Task: estimate the r2SCAN+U+rVV10 result for NaCuNpBr6 (space group P-31c).
Answer: calculated least direct gap 0.94 eV

Task: estimate the r2SCAN meta-GGA result for HoMoB4 (space group Pbam) (remark: 4f levels left out).
Answer: gap slope with pressure -4.8 meV/GPa, calculated gap slope with log volume 1.09 eV, calculated least direct gap slope with log volume 0.71 eV and hydrostatic bulk modulus 225 GPa

Q: What does r2SCAN meta-GGA give for Hf3Se4 (space group C2/m)?
A: The mean Bader basin volume (Hf) is 14.7 Å³ and the mean Bader basin volume (Se) is 27.4 Å³.

Q: What does r2SCAN meta-GGA give for NaBa3Si23 silicon clathrate?
A: The unscreened plasma energy of free electrons is 1.72 eV, the lowest plasmon is 14.14 eV, the sunlight absorbed by an opaque piece is 55 %, the daylight through a 10 nm film is 51 % and the mean interband ε2 from 800 to 2500 nm is 29.